DFT results

At the r2SCAN meta-GGA level, Ti$_{2}$NbTc in Fm-3m (remark: the magnetic order is undecided) shows a maximum atomic magnetic moment μ$_{max}$ of 0.56 Bohr magnetons, a J$_{s}$ of 0.29 T, an absolute DOS spin polarization at E$_{F}$ of 22 % and an energy of the lowest non-ferromagnetic order relative to the ferromagnetic state of 2 meV per magnetic atom.

At the r2SCAN+U level, CoRh$_{3}$O$_{6}$ in C2/m shows a maximum atomic magnetic moment μ$_{max}$ of 2.60 Bohr magnetons, a J$_{s}$ of 0.40 T, an absolute DOS spin polarization at E$_{F}$ of 78 % and an energy of the lowest non-ferromagnetic order relative to the ferromagnetic state of 14 meV per magnetic atom.